First-principles data

We ran AM05 on H_{i}⁰ in monoclinic Al4NAs3 (C2, no. 5) (48-site supercell, all Δμ = 0 relative to the elemental phases) (remark: doubtful: it includes the strain energy of another functional's geometry) and found that its ΔEf is -0.36 eV.
When Co_{Si}⁰ (site 2 of 3) in tetragonal Ca2CoPt3Si4 (P-4m2, no. 115) (30-site supercell, all Δμ = 0 relative to the elemental phases) is calculated with MACE-MPA-0 (machine-learned potential), the ΔEf is 1.05 eV.
When V_{As}⁰ (site 1 of 3) in rhombohedral GaAl6P4As3 (R3m, no. 160) (42-site supercell, all Δμ = 0 relative to the elemental phases) is calculated with SOGGA (remark: doubtful: it includes the strain energy of another functional's geometry), the ΔEf is 3.65 eV.
We ran r2SCAN+SOC on a neutral Al-on-Ru antisite (next to 6 Al, 6 Ru and 2 Ta) in TaRu5Al4 (P-1) (30-atom cell, from the pure elements) (remark: doubtful: it includes the strain energy of another functional's geometry) and found that its ΔEf is 0.55 eV.
When N_{i}⁰ in rhombohedral Ta2PtAl3 (R-3m, no. 166) (24-site supercell, all Δμ = 0 relative to the elemental phases) is calculated with PET-MAD-S 1.6 (machine-learned potential), the ΔEf is 0.29 eV.
We ran SevenNet-l3i5 (machine-learned potential) on Al_{Ga}⁰ in tetragonal GaAl2N3 (P4/nmm, no. 129) (48-site supercell, all Δμ = 0 relative to the elemental phases) and found that its ΔEf is -2.62 eV.
We ran HSE on V_{Ga}⁰ in tetragonal Sc3ZnGa2 (P4/mmm, no. 123) (24-site supercell, all Δμ = 0 relative to the elemental phases) (remark: doubtful: it includes the strain energy of another functional's geometry) and found that its ΔEf is 1.50 eV.
We ran DFT-LDA on Sn_{Zn}⁰ (site 2 of 3) in rhombohedral CdZn3SnO6 (R3m, no. 160) (33-site supercell, all Δμ = 0 relative to the elemental phases) (remark: doubtful: it includes the strain energy of another functional's geometry) and found that its ΔEf is -0.59 eV.
We ran r²SCAN on V_{Ti}⁰ (site 1 of 2) in tetragonal Cr2Ti2NbN5 (I4mm, no. 107) (50-site supercell, all Δμ = 0 relative to the elemental phases) (remark: not the ground state) and found that its ΔEf is 3.26 eV.
When Cu_{i}⁰ in trigonal MoZnInF6 (P312, no. 149) (27-site supercell, all Δμ = 0 relative to the elemental phases) is calculated with HSE (remark: doubtful: it includes the strain energy of another functional's geometry), the ΔEf is 2.99 eV.
When V_{Pt}⁰ (next to 2 Ni and 10 Pt) in monoclinic Pt7Ni5 (P2/m, no. 10) (Pt-rich limit, 24-atom supercell) is calculated with PET-OMat-S (machine-learned potential), the ΔEf is 1.03 eV.
When H_{i}⁰ in tetragonal La2CuZn4Ga3 (P-4m2, no. 115) (30-site supercell, all Δμ = 0 relative to the elemental phases) is calculated with r2SCAN+SOC (remark: doubtful: it includes the strain energy of another functional's geometry), the ΔEf is -0.47 eV.
When a neutral H interstitial in Mg6Y2Zr (P6/mmm) (27-atom cell, from the pure elements) is calculated with DFT-LDA (remark: doubtful: it includes the strain energy of another functional's geometry), the ΔEf is -0.84 eV.
We ran HSE on V_{Ta}⁰ in tetragonal SrTa2O6 (P4/mmm, no. 123) (36-site supercell, all Δμ = 0 relative to the elemental phases) (remark: doubtful: it includes the strain energy of another functional's geometry) and found that its ΔEf is 15.84 eV.
When V_{Mo}⁰ in trigonal LiYMo3O8 (P3m1, no. 156) (26-site supercell, all Δμ = 0 relative to the elemental phases) is calculated with HSE, the ΔEf is 4.43 eV.
When a neutral Al-on-Ag antisite in Ni3AgAl4 (P4/mmm) (32-atom cell, from the pure elements) is calculated with BEEF-vdW (remark: doubtful: it includes the strain energy of another functional's geometry), the ΔEf is 0.43 eV.